compound & system & functional & remark & smallest-magnitude principal value of the ⁶⁷Zn hyperfine tensor [MHz] & ⁶⁷Zn principal hyperfine coupling constant (intermediate in magnitude) [MHz] & largest-magnitude principal value of the ⁶⁷Zn hyperfine tensor [MHz] \\
\hline
O1 Zn1 & Li–Ag defect pair (Li(Zn)–Ag(Zn)), charge 0, spin 1, about Cs symmetry, nucleus: Zn with 4 O at 1.95 to 2.01 Å, 3.26 Å from the atom with the most spin & DFT-HSE06 & the isotropic part lacks core polarization & -4.11 & -5.76 & -5.95 \\